{"compound": "In-P cleavage by aqueous acetic acid in an In(OH)2(H2O)-PH2 cluster representing InP", "system": "3 added explicit waters, c(etchant) = 1 mol/L, via initial addition of the new group to the metal", "method": "ωB97M-V/SMD//B3LYP-D4", "remark": "this method missed its lab check; includes the metal's uptake of water; the metal may hold too few waters", "electronic energy of the fourth transition state relative to the separated reactants (In-O breaks) [kJ/mol]": -52.1, "electronic energy of the fourth intermediate relative to the separated reactants (with the bond whole and a new group other than water on the metal) [kJ/mol]": -66.7, "electronic energy of the fifth transition state relative to the separated reactants (In-P breaks) [kJ/mol]": -60.0, "electronic energy of the product complex relative to the separated reactants [kJ/mol]": -75.9}